crystal; case; method; remark; result
bare (001)-oriented monoclinic ZrO₂ surface; ordered monolayer of the phosphonic acid C10H6F17O3P (R-PO(OH)2 → RPO3H* + H*, R = 1H,1H,2H,2H-perfluorodecyl, H* on a surface anion); optB88-vdW on rev-vdW-DF2 geometries; "not checked against measurements; the surface may rebuild to a lower form; a small difference, which magnifies errors; at one density or more, protons moved, so the layer isn't quite the equation's product; at one density or more, includes a rearrangement of the surface"; incremental reaction energy per added molecule (2.48 → 3.73 nm⁻², negative if exothermic) -4.2 eV
unmodified tantalum (110); ordered monolayer of the thiol C6HF5S (R-SH → RS* + ½ H2, R = pentafluorophenyl); rev-vdW-DF2; "not checked against measurements; a small difference, which magnifies errors; at one density or more, a packing with broken molecules is lower, so the layer may not last"; incremental reaction energy per added molecule (3.72 → 4.35 nm⁻², negative if exothermic) -2.8 eV
unmodified cobalt (0001); ordered monolayer of the phosphonic acid C6H6F9O3P (R-PO(OH)2 → RPO3H* + ½ H2, R = 1H,1H,2H,2H-perfluorohexyl); BEEF-vdW on rev-vdW-DF2 geometries; "not checked against measurements; a small difference, which magnifies errors"; "incremental reaction energy per added molecule (2.72 → 3.17 nm⁻², negative if exothermic) -2.8 eV; incremental reaction energy per added molecule (3.17 → 3.81 nm⁻², negative if exothermic) -1.7 eV"
unmodified nickel (111); ordered monolayer of the carboxylic acid C7HF5O2 (R-COOH → RCOO* + ½ H2, R = pentafluorophenyl); r²SCAN+rVV10 on rev-vdW-DF2 geometries; "not checked against measurements; a small difference, which magnifies errors"; "incremental reaction energy per added molecule (2.75 → 3.21 nm⁻², negative if exothermic) -2.9 eV; incremental reaction energy per added molecule (3.21 → 3.85 nm⁻², negative if exothermic) -2.1 eV"
adsorbate-free GaN(10-10); ordered monolayer of the phosphonic acid C11H25O3P (R-PO(OH)2 → RPO3H* + H*, R = undecyl, H* on a surface anion); r²SCAN+rVV10 on rev-vdW-DF2 geometries; "not checked against measurements; a small difference, which magnifies errors; at one density or more, protons moved, so the layer isn't quite the equation's product"; "incremental reaction energy per added molecule (2.43 → 3.04 nm⁻², negative if exothermic) -6.7 eV; incremental reaction energy per added molecule (3.04 → 4.06 nm⁻², negative if exothermic) -2.7 eV"
adsorbate-free MgO(100); ordered monolayer of the thiol C18H38S (R-SH → RS* + H*, R = octadecyl, H* on a surface anion); rev-vdW-DF2; "not checked against measurements; a small difference, which magnifies errors; at one density or more, protons moved, so the layer isn't quite the equation's product"; "incremental reaction energy per added molecule (3.25 → 3.79 nm⁻², negative if exothermic) -1.7 eV; incremental reaction energy per added molecule (3.79 → 4.55 nm⁻², negative if exothermic) -2.4 eV"
bare (001)-oriented monoclinic HfO₂ surface; ordered monolayer of the phosphonic acid C11H26NO3P (R-PO(OH)2 → RPO3H* + H*, R = 11-aminoundecyl, H* on a surface anion); optB88-vdW on rev-vdW-DF2 geometries; "not checked against measurements; the surface may rebuild to a lower form; a small difference, which magnifies errors; at one density or more, protons moved, so the layer isn't quite the equation's product; at one density or more, includes a rearrangement of the surface"; incremental reaction energy per added molecule (2.53 → 3.79 nm⁻², negative if exothermic) -4.6 eV
unmodified gold (111); ordered monolayer of the phosphonic acid C18H39O3P (R-PO(OH)2 → RPO3* + H2, R = octadecyl); BEEF-vdW on rev-vdW-DF2 geometries; "not checked against measurements; without the herringbone reconstruction; a small difference, which magnifies errors"; "incremental reaction energy per added molecule (3.43 → 3.92 nm⁻², negative if exothermic) 1.5 eV; incremental reaction energy per added molecule (3.92 → 4.58 nm⁻², negative if exothermic) 1.6 eV"
bare (1-102)-oriented α-Al₂O₃ substrate; ordered monolayer of the phosphonic acid C18H39O3P (R-PO(OH)2 → RPO3H* + H*, R = octadecyl, H* on a surface anion); BEEF-vdW on rev-vdW-DF2 geometries; "not checked against measurements; a small difference, which magnifies errors; at one density or more, protons moved, so the layer isn't quite the equation's product"; incremental reaction energy per added molecule (2.74 → 4.11 nm⁻², negative if exothermic) -4.2 eV
bare wurtzite ZnO(10-10); ordered monolayer of the carboxylic acid C12H22O2 (R-COOH → RCOO* + H*, R = undec-10-enyl, H* on a surface anion); r²SCAN+rVV10 on rev-vdW-DF2 geometries; "not checked against measurements; a small difference, which magnifies errors"; "incremental reaction energy per added molecule (2.98 → 3.98 nm⁻², negative if exothermic) -2.3 eV; incremental reaction energy per added molecule (3.98 → 4.47 nm⁻², negative if exothermic) -2.1 eV"
(111) face of Si with one Si–H bond per top-layer atom; ordered monolayer of the alkene C13H24 (Si-H* + R-CH=CH2 → Si-CH2CH2R*, R = undec-10-enyl); rev-vdW-DF2; "not checked against measurements; a small difference, which magnifies errors"; "incremental reaction energy per added molecule (3.13 → 3.91 nm⁻², negative if exothermic) -2.6 eV; incremental reaction energy per added molecule (3.91 → 5.21 nm⁻², negative if exothermic) 0.5 eV"
unmodified silver (111); ordered monolayer of the carboxylic acid C7HF5O2 (R-COOH → RCOO* + ½ H2, R = pentafluorophenyl); optB88-vdW on rev-vdW-DF2 geometries; "not checked against measurements; a small difference, which magnifies errors"; "incremental reaction energy per added molecule (2.78 → 3.47 nm⁻², negative if exothermic) -1.5 eV; incremental reaction energy per added molecule (3.47 → 3.97 nm⁻², negative if exothermic) -1.4 eV"
bare Ir(111); ordered monolayer of the carboxylic acid C11H5F17O2 (R-COOH → RCOO* + ½ H2, R = 1H,1H,2H,2H-perfluorodecyl); BEEF-vdW on rev-vdW-DF2 geometries; "not checked against measurements; a thicker slab probably binds a little more strongly; a small difference, which magnifies errors"; "incremental reaction energy per added molecule (2.24 → 2.62 nm⁻², negative if exothermic) -2.3 eV; incremental reaction energy per added molecule (2.62 → 3.14 nm⁻², negative if exothermic) -1.4 eV"
unmodified aluminum (111); ordered monolayer of the carboxylic acid C7H6O2 (R-COOH → RCOO* + ½ H2, R = phenyl); r²SCAN+rVV10 on rev-vdW-DF2 geometries; "not checked against measurements; a thicker slab binds a little more weakly; a small difference, which magnifies errors"; "incremental reaction energy per added molecule (3.63 → 4.15 nm⁻², negative if exothermic) -2.5 eV; incremental reaction energy per added molecule (4.15 → 4.84 nm⁻², negative if exothermic) -2.4 eV"
clean rutile SnO₂ (110) surface; ordered monolayer of the amine C10H6F17N (R-NH2 → RNH2*, R = 1H,1H,2H,2H-perfluorodecyl); r²SCAN+rVV10 on rev-vdW-DF2 geometries; "not checked against measurements; sensitive to the slab's thickness; a small difference, which magnifies errors"; "incremental reaction energy per added molecule (1.86 → 2.33 nm⁻², negative if exothermic) -3.2 eV; incremental reaction energy per added molecule (2.33 → 3.11 nm⁻², negative if exothermic) -2.1 eV"
unmodified platinum (111); ordered monolayer of the amine C10H6F17N (R-NH2 → RNH2*, R = 1H,1H,2H,2H-perfluorodecyl); optB88-vdW on rev-vdW-DF2 geometries; "not checked against measurements; a small difference, which magnifies errors"; "incremental reaction energy per added molecule (2.50 → 3.00 nm⁻², negative if exothermic) -1.8 eV; incremental reaction energy per added molecule (3.00 → 3.75 nm⁻², negative if exothermic) -1.8 eV"
unmodified ruthenium (10-10); ordered monolayer of the phosphonic acid C8H19O3P (R-PO(OH)2 → RPO3H* + ½ H2, R = octyl); r²SCAN+rVV10 on rev-vdW-DF2 geometries; "not checked against measurements; a small difference, which magnifies errors"; incremental reaction energy per added molecule (3.49 → 4.36 nm⁻², negative if exothermic) -3.4 eV
4H-SiC(0001) slab whose top Si atoms each carry one OH; ordered monolayer of the silanetriol C6H8O3Si (O-H* + R-Si(OH)3 → O-Si(OH)2R* + H2O, R = phenyl); optB88-vdW on rev-vdW-DF2 geometries; "not checked against measurements; on the hexagonally stacked one of this polytype's two terraces; the silanes aren't cross-linked; a small difference, which magnifies errors"; "incremental reaction energy per added molecule (3.49 → 4.07 nm⁻², negative if exothermic) 0.9 eV; incremental reaction energy per added molecule (4.07 → 4.88 nm⁻², negative if exothermic) 3.4 eV"
adsorbate-free RuO₂(110); ordered monolayer of the amine C12H27N (R-NH2 → RNH2*, R = dodecyl); BEEF-vdW on rev-vdW-DF2 geometries; "not checked against measurements; r2SCAN+rVV10's magnetism here may be an artefact; a small difference, which magnifies errors; at one density or more, not every molecule is bonded to the surface; at one density or more, without spin, though the layer may be magnetic"; incremental reaction energy per added molecule (3.40 → 5.10 nm⁻², negative if exothermic) -1.3 eV
adsorbate-free RuAl(110); ordered monolayer of the thiol C12H10S (R-SH → RS* + ½ H2, R = biphenyl-4-yl); rev-vdW-DF2; "not checked against measurements; r2SCAN+rVV10's magnetism here may be an artefact; a small difference, which magnifies errors; at one density or more, a ring has leant over, and binds through its carbons"; incremental reaction energy per added molecule (3.19 → 3.99 nm⁻², negative if exothermic) -2.2 eV
clean rutile TiO₂ (110) surface; ordered monolayer of the phosphonic acid C6H6F9O3P (R-PO(OH)2 → RPO3H* + H*, R = 1H,1H,2H,2H-perfluorohexyl, H* on a surface anion); rev-vdW-DF2; "not checked against measurements; sensitive to the slab's thickness; a small difference, which magnifies errors"; incremental reaction energy per added molecule (2.09 → 2.61 nm⁻², negative if exothermic) -2.5 eV
clean rutile GeO₂ (110) surface; ordered monolayer of the amine C10H6F17N (R-NH2 → RNH2*, R = 1H,1H,2H,2H-perfluorodecyl); rev-vdW-DF2; "not checked against measurements; sensitive to the slab's thickness; a small difference, which magnifies errors"; "incremental reaction energy per added molecule (2.24 → 2.80 nm⁻², negative if exothermic) -2.4 eV; incremental reaction energy per added molecule (2.80 → 3.74 nm⁻², negative if exothermic) -1.1 eV"
bare tetragonal SrTiO3(001), TiO2-ended; ordered monolayer of the amine C12H27N (R-NH2 → RNH2*, R = dodecyl); BEEF-vdW on rev-vdW-DF2 geometries; "not checked against measurements; a small difference, which magnifies errors"; incremental reaction energy per added molecule (3.30 → 4.95 nm⁻², negative if exothermic) -1.3 eV
theta-TaN(0001) terminated by Ta; ordered monolayer of the carboxylic acid C19H38O2 (R-COOH → RCOO* + ½ H2, R = octadecyl); rev-vdW-DF2; "not checked against measurements; the uncoated surface has a lower, rebuilt form; a small difference, which magnifies errors; at one density or more, a carboxylate has bent over, and binds through its carbon too; at one density or more, a packing with broken molecules is lower, so the layer may not last"; incremental reaction energy per added molecule (3.84 → 4.48 nm⁻², negative if exothermic) -3.9 eV